First-principles data

According to rev-vdW-DF2, the reaction Ru(acac)3* → Ru(acac)2* + acac* on Al/Ru-terminated RuAl(110) (acac: acetylacetonate) has a Ru-O separation at the saddle point for the dissociating bond of 3.01 Å, a modulus of the imaginary harmonic frequency of the transition structure on a rigid slab of 30 cm⁻¹, a net Bader charge of the adsorbate at the transition state of -2.30 e and a ZPE correction to the forward barrier of 0.01 eV.